Within GGA-PBEsol, the band of the symmetric N-H stretch of weakly hydrogen-bonded NH2 bonded to Si (7 modes per cell) at the reacting site before the step N-H* + MoCl5 → N-MoCl4* + HCl on β-Si3N4(0001) covered with NH2 (6.0 nm⁻²) and NH (6.0 nm⁻²) (slab model with a cell area of 1.5 nm²) (remark: such values missed their lab check in r2SCAN+rVV10) is found to have an intensity-weighted mean harmonic frequency of 3367 cm⁻¹.
Within r²SCAN, copper hopping between interstitial positions in Mo2N (I41/amd) is found to have a net atomic charge of Cu from Bader analysis, lowest-energy state of -0.61 e, a magnetic moment of Cu in the lowest-energy state of 0.0 μB, a ground-state relaxation volume of 13.4 Å^3, a shortest Cu–Mo interatomic distance in the most stable configuration of 2.30 angstrom and a shortest Cu–N interatomic distance in the most stable configuration of 2.87 angstrom.